At the MACE-MPA-0 (machine-learned potential) level, monoclinic Pd2Pt2Mo (C2/m) shows an isotropic shear modulus μ (Hill approximation) of 98.29 GPa, a Hill-averaged Young's modulus of 260.1 GPa, a highest Γ-point phonon frequency of the simulation cell of 194.5 cm-1, a Hill-averaged Poisson ratio of 0.323, a longitudinal sound velocity vl (polycrystalline) of 4.983 km s⁻¹ and a shear sound speed (polycrystalline) of 2.547 km s⁻¹.
According to PET-OMat-S (machine-learned potential), tetragonal RhMn3Zr4 (P4/mmm) has an isotropic shear modulus μ (Hill approximation) of 49.09 GPa, a Hill-averaged Young's modulus of 132.0 GPa, a C11 of 238.9 GPa, a C12 of 94.59 GPa, a C13 of 90.66 GPa and a C33 of 244.8 GPa.